[harmonic transition-state theory on optB88-vdW//rev-vdW-DF2] reaction IrCp(CO)2* → Ir(CO)2* + (Cp)* on Ir(100) (remark: the same calculation in rev-vdW-DF2 missed its lab check on barriers; an adsorbate's ring lies on the surface, and has nearly left its metal; it probably has a faster way to split): log10(k1/s⁻¹), forward step, T = 200 °C = 6.4, log10(k1/s⁻¹), forward step, T = 300 °C = 7.6, log10(k1/s⁻¹), forward step, T = 400 °C = 8.5
[DFT-r2SCAN] Fe-substituted wurtzite AlN (16.7% cation-site substitution), σ = 0, Al40Fe8N48 SQS (one configuration), homogeneous P reversal, wurtzite → h-BN-like → inverted wurtzite (remark: not checked against measurements; an electronic state is unsure): polarisation switching barrier = 208.8 meV per formula unit, ΔE between final and initial polarization states, E_final − E_initial, with dopants kept on their original sites = -0.1 meV per formula unit, spontaneous polarisation along c, taken as half the switched charge = 125.2 μC/cm2
[r²SCAN+rVV10] hydroxylated α-Al2O3(0001), with 15.3 bridging OH per nm², surface O atom (bonded to 2 Al, and to Sb of the adsorbate; accepting an H bond from O; level with the adsorbate-free surface's top heavy atom) beside the adsorbed product of the step O-H* + SbCl3 → O-SbCl2* + HCl, coverage 0.73 per nm² (remark: the product may have lower forms): minimum bond distance r_min(O–Al) = 1.83 Å, longest O–Al bond length = 1.96 Å, bond length between surface O and adsorbate Sb = 1.95 Å, H···A distance as acceptor A in O–H···A = 2.20 Å
[DFT-HSE06] rutile TiO2, Rh at the Ti position, charge 0, spin 1/2, about C2h symmetry, nucleus: O with 3 Ti at 1.94 to 1.98 Å, 4.08 Å from the atom with the most spin, mean of 4 alike, the higher in isotropic coupling's size of 2 such: isotropic ¹⁷O hyperfine constant A_iso = -0.69 MHz, anisotropic ¹⁷O hyperfine coupling constant b (A∥ = a + 2b) = -0.75 MHz, ¹⁷O quadrupole coupling constant = 1.70 MHz, quadrupole asymmetry parameter = 0.85, integrated spin magnetization in the atom's Voronoi volume = 0.004 electrons, p contribution to the site's PAW-sphere spin magnetisation = 0.003 electrons
[LAK on r²SCAN geometries] diamond (Fd-3m) with N on 3.12% of the C sites (5.5×10²¹ cm⁻³), periodic array of neutral dopants, at the undoped r2SCAN lattice, site symmetry 3m, no spin-orbit coupling (remark: not checked against measurements; one dopant per cell can't show mixed charge states): host-band free-carrier count per dopant = 0.00
[LC-ωPBE-D3(BJ)/SMD//B3LYP-D4] H2O + Hf(OH)3(OHfF3) → HfF3(OH) + Hf(OH)4 (in water), purely implicit solvation in pure water, undissociated molecules at 1 M (remark: checked against only a few measurements): reaction free energy at 25 °C = 10.4 kJ mol⁻¹
[PBE0-D3(BJ) on r²SCAN+rVV10 geometries] porous organosilicate glass (SiCOH) with two methyl groups to three Si (modelled as Si27C18O45H54), one NO molecule (remark: not checked against measurements; the glass is a bond-switching model; the search can miss sites where the gas takes an electron or reacts; in some cells the top is approximate, as no saddle converged, or a lower path may be missing): median Ea for permeation (highest transition state on the easiest route through the glass vs. the free gas, n = 5 cells) = -0.13 eV, median Ea for diffusion (highest transition state on the easiest route through the glass vs. the most stable site, n = 5 cells) = 0.07 eV
[rev-vdW-DF2] Mn_4 cluster on the clean wurtzite ZnO(10-10) surface, unreacted with the surface (remark: the same calculation in r2SCAN+rVV10 missed its lab check; rests on an intact structure that is metastable against reacting with the surface; the flat form isn't level): total energy difference, heaped or upright configuration minus flat-lying configuration = -0.04 eV
[rev-vdW-DF2//r²SCAN+rVV10] α-cristobalite SiO2(101) with 4.9 single silanols per nm², reaction O-SbCl2* + Sb(SiMe3)3 → O-SbCl(Sb(SiMe3)2)* + SiMe3Cl (ligand swap with a co-reactant; following O-H* + SbCl3 → O-SbCl2* + HCl; the grafted Sb is bonded to one O of the surface), 1.63 nm² cell (remark: not checked against measurements): activation energy from the adsorbed state = 0.83 eV, relative energy of the transition state (zero = separated reactants) = -0.13 eV, reverse barrier from the adsorbed products = 1.42 eV, overall energy barrier including desorption (largest rise from any state to a later one) = 0.83 eV
[rev-vdW-DF2//r²SCAN+rVV10] 4H polytype SiC(11-20), adsorbed F coverage 1.9 nm⁻² on the initially clean surface, 1.07 nm² supercell (remark: r2SCAN+rVV10 missed its lab check on level shifts): shift of the vacuum level from the unmodified surface, relative to the potential deep in the slab = 0.35 eV
[RPBE//r²SCAN+rVV10] rearranged form of bare C54-TiSi2(001), after adsorbing 11.5 N per nm², reaction 1/2 N2(g) → N(surface), 1.57 nm² cell (remark: not checked against measurements; a rebuilt layer, which a real surface needn't reach): avg. reaction energy, zero to current coverage = -1.01 eV, ΔEr averaged over the coverage interval starting at 7.7 nm⁻² and ending at this coverage = -1.14 eV
[RPBE ΔSCF on r²SCAN+rVV10 geometries] bare cubic TaN(100), distorted, surface Ta atom (bonded to 5 N, and to C of the adsorbate; 0.6 Å below the adsorbate-free surface's top heavy atom; one of 2 alike) beside intact adsorbed thiophene, coverage 0.65 per nm² (remark: its lab check passed, but had no case like this; the thin slab distorts; the surface is metastable, as it has a lower form; the slab is probably too thin, so it may be 0.4 eV off): tantalum 4f7/2 core-electron binding energy shift (ΔCEBE) from the same level in the substrate = -0.21 eV
[DFT-HSE06] diamond-cubic Ge (space group Fd-3m), Sn on Ge's site next to interstitial F, at the measured lattice, charge +1, C1 but nearly Cs symmetry: F-Ge bond distance at the defect in the 64-site cell with one k-point = 1.873 Å
[rev-vdW-DF2//r²SCAN+rVV10] six-coordinated surface site of ScF3(100), ligand transfer F* + HCl → Cl* + HF, which hands Cl to a top Sc atom (originally bonded to 6 F), 1.62 nm² supercell (remark: not checked against measurements): adsorption energy of the reactant in the initial state, negative when bound = -0.24 eV, reaction energy ΔE = E(separated products) − E(separated reactants) = 0.21 eV, E(adsorbed products) − E(separated reactants) = -0.91 eV, energy to desorb the gaseous product = 1.13 eV, overall reaction energy for the lowest-energy surface structure found, separated reactants to separated products = 0.13 eV
[rev-vdW-DF2] the reaction MoBr2* → MoBr* + Br* on Si-terminated hexagonal MoSi2(10-11) (remark: this method missed its lab check): transition-state energy relative to the adsorbed reactant = 0.29 eV
[rev-vdW-DF2//r²SCAN+rVV10] otherwise H-covered diamond(111), reaction SiH3* → SiH2* + H* (decomposition of an adsorbed fragment; the group's H moves to a surface C atom that is two bonds from its site) at two neighbouring top atoms (C-SiH3 and bare C), cell area 0.88 nm² (remark: r2SCAN+rVV10 missed its lab check on barriers): reaction barrier = 0.39 eV, reverse barrier height = 0.86 eV